dried a-SiO2 with strained, exposed Si atoms and 1.4 free OH groups per nm², F atom (bonded to C; one of 3 alike) of intact adsorbed CF3COOH, at a coverage of 0.69/nm² | HSE06 ΔSCF on r²SCAN+rVV10 geometries (remark: not checked against measurements; one small patch, and a learned potential made the glass; the surface is metastable, as it has a lower form; at best metastable, as a reacted form is lower) | core-level F 1s binding-energy shift (relative to F bonded to C in gaseous CF3COOH) 0.80 eV
amorphous Al2O3 with 7.2 F per nm², F atom (in a molecule with no bond to the surface; bonded to Cl; one of 2 alike) of intact adsorbed ClF3, coverage 0.90 per nm² | PBEsol ΔSCF on r²SCAN+rVV10 geometries (remark: not checked against measurements; one small patch, and a learned potential made the glass; the surface is metastable, as it has a lower form; partly dissociated, with a bond stretched by over 18%; a bond of the surface opens; less sure, as electrons probably drifted into a level that the hole pulls down) | core-level F 1s binding-energy shift (relative to F bonded to Cl in gaseous ClF3, 1.71 Å from its heavy neighbour) 1.37 eV
bare monoclinic HfO2(-111), F atom (bonded to Hf of the surface) of reacted SiF4 (split into F3Si (on Hf and O) and F (on Hf)), coverage 0.76 per nm² | r²SCAN ΔSCF on r²SCAN+rVV10 geometries (remark: not checked against measurements; other products may be lower) | core-level F 1s binding-energy shift (relative to F bonded to Si in gaseous SiF4) -5.30 eV | initial-state part of the F 1s shift (relative to F bonded to Si in gaseous SiF4) -2.38 eV | final-state (screening) part of the F 1s shift (relative to F bonded to Si in gaseous SiF4) -2.92 eV
monoclinic zirconia, nearest-neighbor F_i–Ge_Zr pair, charge -3, atom: F with 3 Zr at 2.20 to 2.65 Å and 6 O at 2.32 to 2.75 Å, part of the defect | r²SCAN ΔSCF (remark: such values missed their lab check, which had only other elements) | core-level F 1s binding-energy shift (relative to F on O's site at charge +1) -2.51 eV | initial-state part of the F 1s shift (relative to F on O's site at charge +1) -2.30 eV | final-state (screening) part of the F 1s shift (relative to F on O's site at charge +1) -0.21 eV
bixbyite indium oxide (space group Ia-3), F_i defect, charge -1, atom: F with 4 In at 2.23 to 2.44 Å and 6 O at 2.45 to 2.55 Å, part of the defect | r²SCAN ΔSCF (remark: such values missed their lab check, which had only other elements) | core-level F 1s binding-energy shift (relative to F on O's site at charge +1) -2.14 eV | initial-state part of the F 1s shift (relative to F on O's site at charge +1) -2.32 eV | final-state (screening) part of the F 1s shift (relative to F on O's site at charge +1) 0.18 eV
half-monolayer (2×1) phase of O in triply coordinated sites on Mo(110), F atom (bonded to 3 Mo of the surface; one of 2 alike) of reacted MoF6 (split into F4Mo (on Mo and O) and 2 × F (on Mo)), at a coverage of 0.89/nm² | RPBE ΔSCF on r²SCAN+rVV10 geometries (remark: not checked against measurements; other products may be lower) | core-level F 1s binding-energy shift (relative to F bonded to Mo in gaseous MoF6, after adding the adsorbate-free surface's work function) -3.47 eV
(2×1)-reconstructed Si(100) surface with each dimer atom capped by one H, F atom (in F4S, which has no bond to the surface; bonded to S; F-S 1.56 Å; one of 2 alike) of reacted SF6 (split into F4S (with no bond to the surface) and 2 × F (on Si)), at a coverage of 0.85/nm² | PBEsol ΔSCF on r²SCAN+rVV10 geometries (remark: not checked against measurements; other products may be lower; less sure, as electrons probably drifted into a level that the hole pulls down) | core-level F 1s binding-energy shift (relative to F bonded to S in gaseous SF6) -1.78 eV
disilicon dinitride oxide (space group Cmc21), F_O defect, charge -1, atom: F with 1 Si at 1.77 Å, part of the defect | HSE06 ΔSCF on r²SCAN geometries (remark: such values missed their lab check, which had only other elements) | core-level F 1s binding-energy shift (relative to F on O's site at charge +1) -5.89 eV
bare AlN(10-10), F atom (bonded to Al of the surface) of reacted HF (split into F (on Al) and H (on N)), coverage 1.08 per nm² | r²SCAN ΔSCF on r²SCAN+rVV10 geometries (remark: not checked against measurements; other products may be lower) | core-level F 1s binding-energy shift (relative to F bonded to H in gaseous HF) -5.06 eV | initial-state part of the F 1s shift (relative to F bonded to H in gaseous HF) -2.15 eV | final-state (screening) part of the F 1s shift (relative to F bonded to H in gaseous HF) -2.91 eV
β-Si3N4(0001) termination carrying 6.0 NH2 + 6.0 NH per nm², F atom (in C2F3O2, which has no bond to the surface; bonded to C; one of 3 alike) of reacted CF3COOH (split into C2F3O2 (with no bond to the surface) and H (on N)), at a coverage of 0.67/nm² | HSE06 ΔSCF on r²SCAN+rVV10 geometries (remark: not checked against measurements; other products may be lower) | core-level F 1s binding-energy shift (relative to F bonded to C in gaseous CF3COOH) -2.54 eV
bare RuAl(110), F atom (in F4W; bonded to W, and to Al of the surface) of reacted WF6 (split into F4W (on Al and Ru) and 2 × F (on Al and Ru)), coverage 1.00 per nm² | RPBE ΔSCF on r²SCAN+rVV10 geometries (remark: not checked against measurements; other products may be lower) | core-level F 1s binding-energy shift (relative to F bonded to W in gaseous WF6, after adding the adsorbate-free surface's work function) -3.45 eV
clean TiN(100) slab, F atom (in F2S, which has no bond to the surface; bonded to S; one of 2 alike) of reacted SF6 (split into F2S (with no bond to the surface) and 4 × F (on Ti)), at a coverage of 0.86/nm² | r²SCAN ΔSCF on r²SCAN+rVV10 geometries (remark: not checked against measurements; other products may be lower; a charge-transfer final state, so the main line may lie higher) | core-level F 1s binding-energy shift (relative to F bonded to S in gaseous SF6, after adding the adsorbate-free surface's work function) -6.07 eV | final-state (screening) part of the F 1s shift (relative to F bonded to S in gaseous SF6, after adding the adsorbate-free surface's work function) -2.66 eV